| formula | space group | case | method | remark | isotropic component of the ¹⁷⁷Hf hyperfine tensor [MHz] | dipolar ¹⁷⁷Hf hyperfine coupling constant T (A∥ = a_iso + 2T) [MHz] |
|---|---|---|---|---|---|---|
| HfO2 | Pca21 | Sc on Hf's site next to Si on Hf's site, charge 0, spin 1/2, about C1 symmetry, nucleus: Hf with 7 O at 2.05 to 2.37 Å, 3.57 Å from the atom with the most spin | PBEsol on HSE06 geometries | a lower, rearranged state exists; the electron may be partly the host's own; the isotropic part lacks core polarization | -5.36 | 0.14 |